DFT results

Calculations on an O atom (neighbours Ga at 2.00 Å (which has 6 O), In at 2.17 Å (4 O), In at 2.21 Å (5 O), Ga at 2.23 Å (4 O); 2.57 Å from the defect) at an O vacancy holding one H (charge +1; as H on metal; the missing O was bonded to 2 In and 1 Ga; nearest metals Ga at 1.9 Å, In at 2.1 Å, In at 2.7 Å, In at 3.5 Å and In at 3.6 Å) in glassy InGaZnO4 with r²SCAN (remark: not checked against measurements; a learned potential made the glass; without the cell's charged background, about 0.2 eV higher per unit of positive charge; with the core hole its sign may differ) yield an O 1s binding energy shift in the initial-state approximation, relative to the O mean in the pristine film of -0.29 eV and an initial-state chemical shift of the O 1s XPS binding energy from the same atom's defect-free value of 0.36 eV.